DFT results

Formula, Space group, Method, Remark, Result
hafnium silver carbide Hf₃AgC₂, "P6₃/mmc, #194", r²SCAN, the magnetic order is undecided, largest site-resolved magnetic moment 0.03 μ_B; magnetisation μ0M 0.03 T; absolute DOS spin polarization at EF 6 %
CoNi₄Sb₄Te, "Cmcm, #63", r²SCAN, -, largest site-resolved magnetic moment 1.45 μ_B; magnetisation μ0M 0.00 T; absolute DOS spin polarization at EF 0.00 %; E(lowest non-FM order) − E(FM) -13 meV per magnetic atom